Calculations on the (100) surface plane of Ti4Nb4Zn (I4/mmm, #139) (18.7 Å film) with LDA (remark: doubtful: it includes the strain energy of another functional's geometry) yield a surface energy of 2.6 J/m².
Calculations on the (100) surface of LaCu2P2 (I4/mmm) (11.6 Å film) with LDA (remark: doubtful: it includes the strain energy of another functional's geometry) yield a surface energy of 1.4 J/m².